DFT results

DFT-r2SCAN gives Nb5Pd4Si4 in I4/m a reflectance at a wavelength of 450 nm of 49 %, a reflectance at a wavelength of 550 nm of 51 %, a reflectance at a wavelength of 633 nm of 54 % and a reflectance at a wavelength of 650 nm of 55 %.